{"compound": "IrAg2CuAl2", "space_group": "No. 115", "system": "under an applied pressure of 16 GPa", "method": "LAK", "density of states N(E) averaged over approximately EF ± 0.2 eV [states/eV per atom]": 0.284}
{"compound": "simple cubic Si", "method": "DFT-LDA", "density of states N(E) averaged over approximately EF ± 0.2 eV [states/eV per atom]": 0.426, "avg. Fermi velocity vF [10⁵ m/s]": 13.14}